First-principles data

Mo2SnS6 (space group P3m1), Fe substituting for Mo (site 1 of 2), 1 in 8 by HSE06 (remark: doubtful: the moment doesn't fit the electron count, so bands are partly filled on this k-mesh) -> theoretical ε(lowest unoccupied) − ε(highest occupied) 0.000 eV, net spin magnetic moment per cell 2.5 μ_B, maximum atom-resolved spin moment 3.276 μ_B
La2CoAlO6 (space group R-3) by r2SCAN -> theoretical ε(lowest unoccupied) − ε(highest occupied) 1.767 eV